formula; symmetry; case; theory; remark; formation energy E_f [eV]
Mn2Cl2BrI; Cm; V_I^0 center, 24-atom simulation cell, with respect to the elemental phases; DFT (r2SCAN); doubtful: it includes the strain energy of another functional's geometry; 2.87
Ag5InF8; I-4; F_i^0 center, 28-atom simulation cell, with respect to the elemental phases; DFT-PBEsol; -; -0.84
Mg4CdTe5; Cm; V_Mg^0 center (site 4 of 4), 30-atom simulation cell, with respect to the elemental phases; LAK; doubtful: it includes the strain energy of another functional's geometry; 4.16
Mg3Ga2O6; R3m; neutral Ga vacancy (5-fold site), 33-atom cell, from the pure elements; AM05; doubtful: it includes the strain energy of another functional's geometry; 8.98
TiSiO4 (titanium orthosilicate); F-43m; V_Si^0 center, 24-atom simulation cell, with respect to the elemental phases; DFT (r2SCAN); -; 17.66
Y3PtAl3Ge2; P-62m; O_i^0 center, 27-atom simulation cell, with respect to the elemental phases; MS1; doubtful: it includes the strain energy of another functional's geometry; -2.98
Sc2InAlN4; P4/mmm; V_Sc^0 center, 32-atom simulation cell, with respect to the elemental phases; hybrid DFT (HSE06); doubtful: it includes the strain energy of another functional's geometry; 10.73
BiGaSe3; P-1; V_Se^0 center (next to 3 Bi), 30-atom simulation cell, with respect to the elemental phases; hybrid DFT (HSE06); doubtful: it includes the strain energy of another functional's geometry; 1.29
TiRh2Si; I4/mmm; neutral Ti-on-Rh antisite, 32-atom cell, from the pure elements; r2SCAN+rVV10; -; 1.00
Ti3Co2Al3; P-62m; Ti_Co^0 center, 24-atom simulation cell, with respect to the elemental phases; hybrid DFT (HSE06); doubtful: it includes the strain energy of another functional's geometry; 2.43
NbWMo2Si8; P4/mmm; neutral Nb vacancy, 48-atom cell, from the pure elements; DFT (r2SCAN); -; 4.69
Sr2TiPbO6; P21/c; V_O^0 center (site 3 of 3), 40-atom simulation cell, with respect to the elemental phases; hybrid DFT (HSE06); -; 1.98
Cs2Sb; Pnma; V_Sb^0 center (11-fold site), supercell of 48 atoms, under cesium-rich conditions; DFT-PBEsol; -; 0.39
Al8As7Sb; Cm; O_i^0 center, 48-atom simulation cell, with respect to the elemental phases; LAK; doubtful: it includes the strain energy of another functional's geometry; -1.70
Cs2BaSn2Te4; C2/m; V_Sn^0 center, 27-atom simulation cell, with respect to the elemental phases; hybrid DFT (HSE06); doubtful: it includes the strain energy of another functional's geometry; 1.88
La2Pd3InSn4; P-4m2; neutral In interstitial, 30-atom cell, from the pure elements; WC; doubtful: it includes the strain energy of another functional's geometry; 2.99
Au3SnSb2; I4/mmm; V_Au^0 center (next to 2 Sb and 4 Sn), 30-atom simulation cell, with respect to the elemental phases; MACE-MPA-0 (machine-learned potential); -; 0.76
RhPd14Ag; Amm2; neutral Ag-on-Pd antisite (site 3 of 7), 48-atom cell, from the pure elements; DFT (r2SCAN); doubtful; 0.02
HfNiGe2; P4/nmm; Ge_i^0 center, 32-atom simulation cell, with respect to the elemental phases; DFT (r2SCAN); -; 3.26
Pt4PdCu4; I4/mmm; V_Cu^0 center, 27-atom simulation cell, with respect to the elemental phases; hybrid DFT (HSE06); doubtful: it includes the strain energy of another functional's geometry; 1.49
Pd9GaSn2; I4mm; V_Sn^0 center (site 2 of 2), 24-atom simulation cell, with respect to the elemental phases; hybrid DFT (HSE06); doubtful: it includes the strain energy of another functional's geometry; 3.58
Ca2PtGe2; C2/m; V_Ca^0 center (11-fold site), 30-atom simulation cell, with respect to the elemental phases; DFT-PBEsol; -; 3.22
In2AsSb; Pm; Sb_In^0 center (site 3 of 6), 24-atom simulation cell, with respect to the elemental phases; hybrid DFT (HSE06); doubtful: it includes the strain energy of another functional's geometry; 1.87
W2IrCo; P4/mmm; neutral Co vacancy, 32-atom cell, from the pure elements; SOGGA11; doubtful: it includes the strain energy of another functional's geometry; 2.51
Ti4GaAlN2; P-6m2; V_Ti^0 center (site 1 of 2), 32-atom simulation cell, with respect to the elemental phases; TM; doubtful: it includes the strain energy of another functional's geometry; 3.90
Al4N2PAs; R3m; P_As^0 center, 32-atom simulation cell, with respect to the elemental phases; LAK; doubtful: it includes the strain energy of another functional's geometry; -0.92
Sn7Ge5Si4; P1; Sn_Ge^0 center (next to 1 Ge and 3 Sn), 32-atom simulation cell, with respect to the elemental phases; DFT-PBEsol; -; 0.11
MnCoB2; Pmc21; neutral Mn vacancy, 32-atom cell, from the pure elements; DFT-PBEsol; -; 2.19
Ti3AuC; Cmcm; neutral Au vacancy, 30-atom cell, from the pure elements; hybrid DFT (HSE06); doubtful: it includes the strain energy of another functional's geometry; 2.70
Ba3NbTi2O9; P-3m1; Nb_Ba^0 center (site 1 of 2), 30-atom simulation cell, with respect to the elemental phases; DFT-PBEsol; -; 5.31
Cu2HgSnSe3Te; Cm; Sn_Hg^0 center, 32-atom simulation cell, with respect to the elemental phases; PET-OMAD-S (machine-learned potential); -; 0.38
SnSi6; C2/m; V_Si^0 center (site 3 of 6), supercell of 42 atoms, under tin-rich conditions; hybrid DFT (HSE06); doubtful: it includes the strain energy of another functional's geometry; 2.76